Compound, Space group, System, Method, Remark, Energy difference ΔE with respect to the C2 phase [meV atom⁻¹]
stishovite (silicon(IV) oxide), P4_2/mnm, -, non-SCC DFTB (tight binding), -, 137.5
4H-carborundum, P6_3mc, P63mc starting geometry, r2SCAN, -, -819.1
rhombohedral ordered Hf0.5Ti0.5, R-3m, -, revPBE, doubtful: it includes the strain energy of another functional's geometry, 91.92